First-principles data

| compound | symmetry | case | theory | remark | result |
|---|---|---|---|---|---|
| TaMo3W4B4 | Amm2 | - | PET-OMat-S (machine-learned potential) | doubtful: the cell and its end members may not have kept one structure | alloy formation enthalpy from the P4/mbm parent compounds TaWB and MoWB 6.270 meV atom⁻¹ |
| (001)-oriented monoclinic Au5In2 surface | C2/c | slab thickness = 15.0 Å | r²SCAN | doubtful: it includes the strain energy of another functional's geometry | E_surf 0.81 J/m2 |